DFT results

r2SCAN+rVV10 run on HgSiSbH (P3m1, no. 156) finished: E_form = 0.2 eV per atom
revTPSS run on BaAg2SiS3Se (P1, no. 1) (remark: doubtful: it includes the strain energy of another functional's geometry) finished: E_form = -0.9 eV per atom
HSE06 run on CsBrF2 (R-3m) finished: E_form = -1.8 eV per atom
AM05 run on GaAlNP (P3m1) (remark: doubtful: it includes the strain energy of another functional's geometry) finished: E_form = -0.5 eV per atom
HSE06 run on NaGaO2 (R-3m, no. 166) (remark: doubtful: it includes the strain energy of another functional's geometry) finished: E_form = -1.6 eV per atom
HSE06 run on W3VC4 (Pmm2, no. 25) (remark: doubtful: it includes the strain energy of another functional's geometry) finished: E_form = -0.2 eV per atom
HSE06 run on Ti3GaN2 (P63/mmc, no. 194) (remark: doubtful: it includes the strain energy of another functional's geometry) finished: E_form = -1.5 eV per atom
HSE06 run on Mg2Cu3Si (R-3m) finished: E_form = -0.2 eV per atom
r2SCAN run on Sn7Ge6Pb2Si (Pm, no. 6) finished: E_form = 0.1 eV per atom
SevenNet-0 (machine-learned potential) run on BaCu2Ga2 (I4/mmm, no. 139) finished: E_form = -0.2 eV per atom
PBEsol run on cubic antiperovskite Ni3CuN finished: E_form = -0.1 eV per atom
AM05 run on TiNbCu2 (P4/mmm, no. 123) finished: E_form = 0.0 eV per atom